Computed values

compound & system & method & remark & stable charge state q at E$_{F}$ = E$_{V}$ (amorphous InGaZnO$_{4}$) [e] & stable charge state at the CBM of amorphous InGaZnO$_{4}$ [e] \\
\hline
O vacancy near the amorphous Al$_{2}$O$_{3}$/amorphous InGaZnO$_{4}$ interface & at a depth of 2.4 Å in amorphous InGaZnO$_{4}$ from interface 1 & HISS & one site in one model; shallow levels aren't counted; a nearby site is lower; a lower state of another sort isn't counted; a lower structure may be missing & 2 & 0.00 \\
an O vacancy with added H near the interface of amorphous SiO2 on amorphous InGaZnO4 (model 2) & 0.5 Å into the amorphous SiO2 from interface 2 & DFT-HSE06 & one site in one model; shallow levels aren't counted; the passivant doesn't stay bonded at the defect; its depth differs with its charge & 3 & 1 \\